First-principles data

AgBi2SnSe5 [Cmc2_1, No. 36] by hybrid DFT (HSE06) -> calculated band gap including spin-orbit coupling 0.00 eV
Ba3ThZr2O9 [P-3m1, No. 164] by DFT (r2SCAN) -> magnitude of e²qQ/h at the Zr site 4.09 MHz, highest NQR transition frequency for Zr 1.23 MHz